Simulation summary

cubic Sc2O3 [Ia-3], N on O's site next to a vacancy of Sc, charge +1, C1 symmetry by r2SCAN meta-GGA → ⟨d(N–O)⟩ over 2 O neighbors of the defect N 1.371 Å, total spin magnetic moment 1 μB
bixbyite indium(III) oxide, (N_{O} + Zn_{In}) complex, q = +4, point group C1 by RPBE at r²SCAN's lattice (remark: the defect has a further local mode, which wasn't calculated) → ⟨d(N–O)⟩ over 2 O neighbors of the defect N 1.264 Å
monoclinic zirconium dioxide [No. 14], (N_{O} + Sc_{Zr}) complex, C1-symmetric defect at the 3-fold O site, q = +4 by RPBE at r²SCAN's lattice (remark: the structure may be metastable in r2SCAN) → average distance between the defect N and its 2 neighbouring O atoms in a supercell of 72 lattice sites sampled at a single k-point 1.405 Å
β-Ga2O3 [C2/m], Mg on Ga's site next to N on O's site, charge +3, at a 6-fold site of Ga and a 3-fold site of O, C1 symmetry by r2SCAN meta-GGA → ⟨d(N–O)⟩ over 2 O neighbors of the defect N 1.352 Å, total spin magnetic moment 1 μB
ferroelectric orthorhombic hafnia, (N_{O} + Ti_{Hf}) complex, C1-symmetric defect at the 3-fold O site, q = +3 by r2SCAN meta-GGA (remark: the structure may be metastable in r2SCAN) → ⟨d(N–O)⟩ over 2 O neighbors of the defect N 1.447 Å, total spin magnetic moment 0 μB